crystal, method, remark, migration barrier of the Cl_Ag–V_Ag complex in the [1-10] direction [eV], migration barrier of the Cl_Ag–V_Ag complex in the [33-2] direction [eV], Em^[1-10] (Cl interstitial/interstitialcy) [eV], Em^[33-2] (Cl interstitial/interstitialcy) [eV]
grain-boundary diffusion of Cl along the Σ11 (113)[1-10] symmetric tilt boundary of fcc Ag, RPBE, the same calculation in r2SCAN missed its lab check, 0.54, 0.78, 0.25, 0.42